Calculated properties

When orthorhombic Sn<sub>2</sub>Cs<sub>2</sub>Br<sub>3</sub>Cl<sub>2</sub>I [Amm2] is calculated with DFT-HSE06, the volume is 40.6 Å³ per atom.

We ran OFR2 on Zr4Ge2CN [P-3m1] and found that its volume is 16.0 Å³ per atom.